formula & symmetry & system & theory & remark & result \\
\hline
BaMg$_{2}$O$_{3}$ & Immm & P = 4 GPa & PET-OMAD-S (machine-learned potential) & - & mean κ$_{lat}$ (T = 300 K) 10.01 W/(m·K); lattice thermal conductivity (κ$_{xx}$ + κ$_{yy}$ + κ$_{zz}$)/3 at room temperature with one isotope per element 10.23 W/(m·K) \\
NbPd & P4/mmm & - & r2SCAN & - & volume per atom 16.1 Å3/atom \\
ordered ZnS$_{0.4}$Se$_{0.4}$Te$_{0.2}$ & R3m & +3% equibiaxial strain in (10$\bar{1}$0) & MACE-MPA-0 (machine-learned potential) & - & lowest zone-center optical phonon frequency (negative if imaginary) 33.75 cm^-1 \\
AlTaW$_{2}$ & Fm$\bar{3}$m & - & HSE06 & doubtful: it includes the strain energy of another functional's geometry & E$_{form}$ 0.17 eV atom⁻¹ \\
ordered GaAs$_{0.8}$Sb$_{0.2}$ & R3m & P = 1.5 GPa & PBEsol & - & lowest zone-center optical phonon frequency (negative if imaginary) 36.54 cm^-1 \\
YAuAgGa & Imm2 & - & HISS & - & electronic DOS in a window of about ±0.4 eV centered on the Fermi energy 0.273 states/eV per atom \\
MoWO6 & Cmm2 & - & SG4 & - & maximum phonon frequency at Γ (simulation cell) 1015 cm^-1 \\
CaGeN & P4/nmm & +3% axial strain along [001] at fixed cross-section & MACE-MPA-0 (machine-learned potential) & without LO-TO splitting & ω$_{max}$(Γ) 701 cm^-1 \\
GeHgIn$_{2}$Sr & I4mm & -2.4% equibiaxial strain in (110) & PBEsol & without LO-TO splitting & ω$_{max}$(Γ) 201 cm^-1 \\
AsBaBe$_{2}$P & I4mm & - & MN12-SX & - & calculated E$_{g}$^dir 0.534 eV \\
NiPt$_{2}$Ta & I4/mmm & - & TPSS & - & volume per atom 14.5 Å3/atom \\
CdCl$_{6}$V$_{2}$ & C2/m & - & rVV10 & not the ground state & unit cell dimension a 13.08 Å; unit-cell edge length b 3.725 Å; c 8.642 Å; crystal density 3.431 g/cm3; ⟨d$_{NN}$⟩ 2.517 Å; conventional-cell β 101.0 ° \\